DFT results

crystal	space group	method	density [g/cm3]	mean distance to the closest neighbouring atom [Å]	cell length a [Å]	lattice parameter c [Å]	average Ta-site bond length (14 nearest neighbors) [Å]
rhombohedral Al3Ni3TaTi	R3m	DFT-PBEsol	7.497	2.473	4.171	21.43	2.798